formula & symmetry & system & method & remark & result \\
\hline
bare copper(111) & - & reaction CF3C2H4SH → C3H4F3S* + H* (by S-H scission), 0.88 nm² slab cell, gas phase at 10 Pa & transition-state theory on rev-vdW-DF2//r2SCAN+rVV10 & this method missed its lab check on sticking probabilities; assumes that the H is carried off & log10 of the net rate per site in s⁻¹ at 150 °C, ignoring competing reactions 3.6; log10 of the net rate per site in s⁻¹ at 250 °C, ignoring competing reactions 2.8; log10 of the net rate per site in s⁻¹ at 350 °C, ignoring competing reactions 2.3; log10 of the net rate per site in s⁻¹ at 450 °C, ignoring competing reactions 2.0 \\
AlCl3/TiO2-terminated tetragonal SrTiO3(001) (clean) & - & intact molecule, surface coverage 0.83 nm^-2 & r2SCAN+rVV10 & partly dissociated, with a bond stretched by over 18%; the real surface's reconstruction is left out & sum of the net atomic Bader charges over the adsorbate 0.33 e; adsorption-induced vacuum level shift 1.16 eV \\
chlorine interstitial (Cl_i) in amorphous Ga-Zn oxide with Ga:Zn = 1:1 & - & where at charge -1 it settles as chloride, Cl forming 2.19 Å and 2.84 Å bonds to Zn, Fermi level at the bottom of the conduction band, ½Cl2 as the reference state & r2SCAN & a learned potential made the glass; not checked against measurements; one site in one model; includes a lasting rearrangement of the glass & defect formation energy, q = -1 -1.96 eV \\
trimolybdenum silicide & Pm-3n, #223 & Si randomly substituted for Mo, 6.2 defects per 100 lattice sites, i.e. 8% of the Mo sublattice & r2SCAN on PBEsol geometries & - & Fermi-level DOS per atom 0.49 states/(eV atom) \\
non-crystalline Ta2O5 carrying 4.7 OH per nm² of surface & - & Ti atom (in C6H18N3Ti; bonded to 3 N, and to 3 O of the surface) of the adsorbed product of the step O-H* + Ti(NMe2)4 → O-Ti(NMe2)3* + HNMe2, surface coverage 0.79 nm⁻² & HSE06 ΔSCF on r2SCAN+rVV10 geometries & its lab check passed, but had no case like this; one small patch, and a learned potential made the glass; the surface is metastable, as it has a lower form; its calibration, in a metal, may not carry over; the product may have lower forms; less sure for a transition metal in a compound & Ti 2p3/2 binding energy (referenced to the vacuum level of the adsorbate-free surface, calibrated to one measured line) 461.13 eV \\
reaction Rh(acac)(cod)* → Rh(cyclo[CCH2CH2CHCHCH2CH2CH])(acac)* + H* on Rh(211) & - & acac: acetylacetonate, cod: 1,5-cyclooctadiene & optB88-vdW//rev-vdW-DF2 & this method puts whole depositions too far uphill & energy change of the surface reaction, each species adsorbed on its own -0.76 eV \\
an isolated pair of neutral Ca and Au atoms & - & lowest electronic state found, head-on collision, by centre-of-mass energy & scalar-relativistic Hartree-Fock & not checked against measurements & classical turning point at 1 eV 2.112 Å; classical turning point at 3 eV 1.963 Å; classical turning point at 10 eV 1.688 Å; classical turning point at 30 eV 1.407 Å; classical turning point at 100 eV 1.110 Å; classical turning point at 300 eV 0.865 Å \\
germanium & Fd-3m, #227 & fully relaxed (001)[110] shear deformation & r2SCAN & - & linear-elastic shear modulus 67 GPa \\
gaseous Nb(NH2)2 & - & name: diamidoniobium & binary-encounter-Bethe (BEB) theory on Hartree-Fock orbitals with an ωB97M-V threshold & not checked against measurements; Hartree-Fock's electronic state may differ from DFT's & total electron impact ionisation cross-section at 8 eV 0.299 Å²; total electron impact ionisation cross-section at 10 eV 0.955 Å²; total electron impact ionisation cross-section at 12 eV 1.89 Å²; total electron impact ionisation cross-section at 15 eV 3.35 Å²; total electron impact ionisation cross-section at 20 eV 5.64 Å²; total electron impact ionisation cross-section at 30 eV 8.49 Å² \\
regular O site near the interface between amorphous InGaZnO4 and amorphous SiO2 on top of it & - & 0.8 Å into the amorphous InGaZnO4 from interface 1, total charge +1, reaction: O-H → H on another O, sought towards the channel's middle & r2SCAN & one path at one site in one model; may include a change elsewhere in the stack; only H's modes are counted, with one too many at the saddle; not checked against measurements & zero-point energy of the transition state minus that of the reactant state, with hydrogen -0.069 eV; ΔZPE of the forward barrier for D -0.049 eV; zero-point vibrational energy correction to the reverse activation barrier, ordinary hydrogen (¹H) -0.087 eV; ΔZPE‡_rev (D) -0.062 eV; reaction ZPE change, products minus reactants, with ¹H 0.019 eV; ZPE correction to the reaction energy (D) 0.013 eV \\
titanium mononitride & Fm-3m, #225 & densely packed B-step with triangular microfacets on the N termination of the (111) surface, unreconstructed monolayer-high step on vicinal (553) with 11.2 Å wide terraces, second most favorable edge termination in PBEsol at the midpoint of the chemical potential range, 2-fold N as its least coordinated atom, 0.33 extra N atoms per step repeat over bulk plus terraces & PBEsol & the same calculation in r2SCAN+rVV10 missed its lab check; may include a rearrangement that the flat terrace's cell can't make; the unreconstructed terrace may be unstable against steps & step energy per repeat unit at the midpoint of the pure-element chemical potential limits 2254 meV; step energy per unit length at chemical potentials midway between the pure-element limits 757.0 meV/Å; step energy per repeat unit under Ti-rich conditions (Δμ_Ti = 0 relative to elemental Ti) 2902 meV; step energy per repeat unit under N-rich conditions (Δμ_N = 0 relative to elemental N) 1606 meV \\
indium gallium oxide (amorphous, 2 In per 1 Ga) & - & In atom (bonded to 5 O at 2.09 to 2.27 Å), defect-free, melt-quenched sample 1 & LAK on r2SCAN geometries & such values missed their lab check, which had only other elements; a learned potential made the glass & ¹¹⁵In quadrupolar coupling constant C_Q 237 MHz \\
Al2O3 & R-3c & corundum-type structure, in tension along [2-1-10], other stresses relaxed & r2SCAN & this method missed its lab check; in r2SCAN an instability sets in before the peak & ideal tensile strength (first maximum of the true stress) 42.2 GPa; theoretical strength as a fraction of the modulus of elasticity E 0.097 \\
Cr single atom + V_S(top) in free-standing 1T-PtS2 monolayer & - & - & rev-vdW-DF2 on r2SCAN+rVV10 geometries & the same calculation in r2SCAN+rVV10 missed its lab check & ETS − E_free atom for penetration through the sheet -1.40 eV; saddle-point energy for permeation through the sheet, relative to an adatom on the pristine sheet 0.47 eV \\
a single W adatom on one layer of pseudomorphic Pd on Ru(0001) & - & - & r2SCAN+rVV10 & not checked against measurements; functionals disagree on its spin; the added element's arrangement is assumed & hopping diffusion barrier E_hop along the lowest-barrier direction 0.158 eV; exchange diffusion barrier with a surface atom 0.651 eV \\
α-cristobalite SiO2(101) terminated by 4.9 non-geminal single silanol groups per nm² & - & reaction O-SiMe2(NMe2)* + H → O-SiMe2* + HNMe2 (ligand's removal by a hydrogen atom; following O-H* + SiMe2(NMe2)2 → O-SiMe2(NMe2)* + HNMe2; the grafted Si is bonded to one O of the surface), 1.63 nm² supercell & r2SCAN+rVV10 & the saddle covers only part of the step & TS distance between the H and N atoms that become bonded 1.27 Å; d(Si–N) at the TS (bond cleaved) 1.80 Å; lower bound on ν_imag at the transition state 617 1/cm \\
aqueous-phase peroxyacetic acid oxidation of the Ge-H bond in a Ge(SiH3)3-H cluster representing SiGe & - & 3 additional explicit water molecules, 1 M etchant, single-step oxidation & ωB97M-V/C-PCM//B3LYP-D4 & this method missed its lab check & Gibbs free energy of association of the separated reactants into the reactant complex at 25 °C 38.0 kJ mol⁻¹; Gibbs free energy change from the separated reactants to the product complex at 25 °C -321.5 kJ mol⁻¹ \\
gaseous Hf(C5Me5)(iPr-famd)Cl2 & - & from the crystal with space group P212121, 4 formula units per primitive cell, hypothetical packing copied from the Zr analogue, an ordered model of a disordered crystal & rev-vdW-DF2 & - & magnitude of the molecular dipole 4.84 D; mean distance between bonded hafnium and chlorine atoms 2.399 Å; mean distance between bonded hafnium and nitrogen atoms 2.220 Å; mean distance between bonded hafnium and carbon atoms 2.488 Å \\
zinc-blende aluminium phosphide & F-43m, #216 & point defect C_{Al}, +1 charge state, excluding phonon scattering by free carriers & HSE06 (partly with r2SCAN force constants) + T-matrix and Boltzmann transport & the same calculation in r2SCAN missed its lab check on dopants that give free carriers; the defect's scattering is probably a little low & lattice thermal conductivity at 300 K for a defect concentration of 1 × 10¹⁷ cm⁻³ 105 W/(m K); κph (T = 300 K, n_def = 1 × 10¹⁸ cm⁻³) 104 W/(m K); κ_lat(300 K) at a defect concentration of 1×10¹⁹ cm⁻³ 95.6 W/(m K); lattice thermal conductivity κL (300 K, 1e20 defects/cm³) 63.3 W/(m K); phonon thermal conductivity at 300 K and a defect density of 1 × 10²¹ cm⁻³ 29.0 W/(m K) \\
clean (110) surface of W & - & reaction HfCl4 → HfCl3* + Cl* (dissociative adsorption), 1.13 nm² supercell & RPBE//r2SCAN+rVV10 & r2SCAN+rVV10 missed its lab check on barriers; a lower path may exist & Ea from the adsorbed state 0.38 eV; saddle-point energy relative to the separated reactants -0.75 eV; ΔE‡_rev -0.09 eV; overall reaction barrier, maximum energy rise from any state to a subsequent state 0.46 eV \\
HfO2 on Si(001) with an interfacial SiO2 layer & - & O atom (bonded to 2 Si at 1.65 to 1.66 Å with an angle of 141°; 2.1 Å from the defect's centre; 0.1 Å into the Si from the Si/SiO2 interface at the channel's upper face) at a Si dangling bond (backed by two Si and one O) with added F (charge 0; 0.2 Å into the Si from the Si/SiO2 interface at the channel's upper face) in a stack & HSE06 ΔSCF & atoms' shifts narrowly missed their lab check; one small model of the interface; includes this model's interface dipole & O 1s core-level shift relative to the mean binding energy inside the defect-free amorphous SiO2 on the channel's upper face -0.84 eV \\
indium gallium oxide (amorphous, 1 In per 2 Ga) & - & O atom (bonded to 1 In and 2 Ga at 1.85 to 2.17 Å), defect-free, melt-quenched sample 1 & HSE06 on r2SCAN geometries & such values missed their lab check; a learned potential made the glass & ¹⁷O quadrupolar coupling constant C_Q 6.42 MHz \\
charge-compensated Gd/Sc co-doped polar orthorhombic ZrO2 (Pca2_1) with Gd on 3.12% and Sc on 3.12% of cation sites and vacancies on 1.56% of O sites & - & unstressed, a single quasi-random Zr30GdScO63 supercell, uniform P reversal in which polar and spacer layers trade places & r2SCAN+rVV10 & 4f levels left out & volume per cation site at the transition state 34.19 Å3; calculated energy gap (at the transition state) 4.09 eV \\
amorphous InGaZnO4 & - & O atom (bonded to 1 In, 1 Ga and 1 Zn; to 1 In, 1 Ga and 2 Zn without the defect; 3.60 Å from the defect) at an O vacancy holding one H (charge +1; as H on metal; the missing O was bonded to 1 Ga and 2 Zn; nearest metals Zn at 1.9 Å, Zn at 2.1 Å, Ga at 2.1 Å, Zn at 2.8 Å and In at 3.3 Å) & r2SCAN & not checked against measurements; a learned potential made the glass; includes a lasting rearrangement of the glass; without the cell's charged background, about 0.2 eV higher per unit of positive charge; with the core hole its sign may differ & initial-state contribution to the O 1s binding energy shift from the average over O atoms in the defect-free film -0.04 eV; O 1s binding energy shift without final-state effects, relative to the same atom in the absence of the defect -0.93 eV \\
substitutional F at the O site in a-InGaZnO with In:Ga:Zn = 3:1:2 & - & O site, original bond lengths 1.80 Å (Ga), 2.07 Å (In), 2.24 Å (In) & DD-PBE0 & a learned potential made the glass; not checked against measurements; one site in one model; the ion has left its site, so it's more like an interstitial near a neutral vacancy & trap depth Ec − Et (+1/−1) -0.38 eV \\
β-Si3N4(0001) with 6.0 OH/nm² and 6.0 NH/nm² & - & reaction O-H* + Ru(EtCp)2 → O-Ru(EtCp)* + EtCpH (Ru(EtCp)2 = bis(ethylcyclopentadienyl)ruthenium), 1.50 nm² slab cell, gas phase at 10 Pa & transition-state theory on rev-vdW-DF2//r2SCAN+rVV10 & not checked against measurements; the slab has a lower form & Arrhenius activation energy for product desorption into the gas phase at 250 °C 1.13 eV; common logarithm of k_des in s⁻¹ for the volatile product at 250 °C 8.8 \\
amorphous indium gallium zinc oxide with an atomic ratio of In:Ga:Zn = 2:1:1 & - & Ga atom (bonded to 4 O at 1.85 to 1.97 Å), defect-free, melt-quenched sample 7 & HSE06 on r2SCAN geometries & such values missed their lab check; a learned potential made the glass & ⁷¹Ga quadrupole coupling C_Q (eQV_zz/h) 30.1 MHz \\
gaseous GeClBr & - & name: bromochlorogermylene & binary-encounter-Bethe (BEB) theory on Hartree-Fock orbitals with an ωB97M-V threshold & not checked against measurements & total electron impact ionisation cross-section at 12 eV 0.458 Å²; total electron impact ionisation cross-section at 15 eV 2.10 Å²; total electron impact ionisation cross-section at 20 eV 4.86 Å²; total electron impact ionisation cross-section at 30 eV 8.15 Å²; total electron impact ionisation cross-section at 50 eV 10.4 Å²; total electron impact ionisation cross-section at 70 eV 10.5 Å² \\
hydrogenated amorphous silicon nitride (SiN:H) with 20% H (modelled as Si44N62H26) & - & reaction Si-N + H2 → Si-H + H-N of one molecule with one Si-N bond, at the bond with the lowest transition state found & r2SCAN on r2SCAN+rVV10 geometries & barely checked against measurements; the glass is a bond-switching model; probably about 0.2 eV too low, to judge by coupled cluster on molecules; the attacked bond doesn't fully break & activation barrier ΔE‡ referenced to the molecule's most stable precursor state at the bond 1.16 eV \\
tetragonal (P42/nmc) ZrO2 with Y on 12.5% of the cation sites, Ti on 6.25% of the cation sites and compensating vacancies on 3.12% of the O sites & - & stress-free, one quasi-random Zr26Y4Ti2O62 cell & LDA & not checked against measurements; the cell is held, and may deform if free & average ion-clamped dielectric constant ε∞ 5.49 \\
vacuum-separated ZrO2 (100) slab containing 8 cation planes and constructed from the tetragonal structure (space group P42/nmc) & - & indexed in a 3.6 × 3.6 × 5.2 Å basis, double-sided H2O adsorption, 5 per side per 37 Å² cell & LDA on r2SCAN+rVV10 geometries & not checked against measurements & energy with respect to the bulk monoclinic (P21/c) phase and isolated H2O at 0 K -370.0 meV per cation; ΔE_bulk of the parent phase relative to the m-phase (P21/c) 54.7 meV per cation \\
Al2SrH2 & P-3m1, #164 & r2SCAN lattice parameters and atomic positions & r2SCAN & - & ρλ along the a axis at constant λ 123 ×10⁻¹⁶ Ω m²; ρλ along the c axis at constant λ 167 ×10⁻¹⁶ Ω m²; resistivity scaling figure of merit ρλ (constant-λ approximation, from orientation-averaged σ) 135 ×10⁻¹⁶ Ω m² \\